formula & space group & system & method & result \\
\hline
As1 B2 In3 Sb4 & R3m, #160 & - & PBEsol & lowest optical phonon frequency at Γ (imaginary shown as negative) 24.96 1/cm \\
Sc2 Se1 Te1 & R3m, #160 & - & PBEsol & lowest optical phonon frequency at Γ (imaginary shown as negative) 125.7 1/cm; basal-plane resistivity due to electron-phonon scattering at 300 K 52.26 μΩ·cm; phonon-limited resistivity along the c axis at 300 K 83.19 μΩ·cm; electron-phonon mass enhancement parameter λ 0.331; electronic mean free path at T = 300 K 4.068 nm \\
zinc silicide (Zn2Si) & Fm-3m, #225 & biaxial ε_∥ = -1%, (001) plane & LDA & lowest optical phonon frequency at Γ (imaginary shown as negative) 134.0 1/cm \\
inverse perovskite Ti3InN & - & uniaxially strained by +1.5% along [001] & SG4 & lowest optical phonon frequency at Γ (imaginary shown as negative) 170.2 1/cm \\
Ge1 Se1 Sn1 Te1 & Pmn21, #31 & - & r²SCAN+rVV10 & lowest optical phonon frequency at Γ (imaginary shown as negative) 23.00 1/cm \\
tin silicide (SnSi7) & Cm, #8 & biaxial ε_∥ = -1.6%, (001) plane & PET-OMat-S (machine-learned potential) & lowest optical phonon frequency at Γ (imaginary shown as negative) 65.64 1/cm \\
vanadium niobium tungsten carbide (VNbWC3) & I4mm, #107 & uniaxially strained by +1% along [100] & PBEsol & lowest optical phonon frequency at Γ (imaginary shown as negative) 135.5 1/cm \\
Al4NPAs2 & P-4m2 & - & r2SCAN & lowest optical phonon frequency at Γ (imaginary shown as negative) 95.22 1/cm; isotropic average of the lattice thermal conductivity tensor at 300 K 23.40 W m⁻¹ K⁻¹; phonon thermal conductivity κ_ph in the plane normal to c at 300 K 26.45 W m⁻¹ K⁻¹; c-axis lattice thermal conductivity at 300 K 17.31 W m⁻¹ K⁻¹; average lattice thermal conductivity of the isotopically pure crystal at 300 K 23.40 W m⁻¹ K⁻¹ \\